Computed values

Formula & System & Functional & Remark & Number of bonds of the slab remaining broken among retained atoms, after relaxation & Number of bonds formed anew between the slab's remaining atoms, relaxed structure \\
\hline
F/Si(100) at a coverage of 13.5 atoms/nm² (starting from the clean p(2×2) buckled-dimer surface) & one impact of a neutral 15 eV Ar atom, incident along the normal, aimed at a point 0.1 Å from the highest atom, which is F, on a line that passes 0.10 Å from F 1.0 Å above the top and 1.01 Å from Si 0.2 Å below the top, slab at 0 K & RPBE molecular dynamics & not checked against measurements; one trajectory, not a mean & 2 & 2 \\